| Crystal | Space group | System | Theory | Remark | Result |
|---|---|---|---|---|---|
| Cd2HgZnSe4 | Amm2 | neutral Hg vacancy, 32-atom cell | optB86b-vdW | doubtful | net spin moment of the cell 0.002 μB |
| La2Rh2In3 | C2/m | (100) surface, 14.1 Å film | r2SCAN+SOC | - | work function 3.29 eV |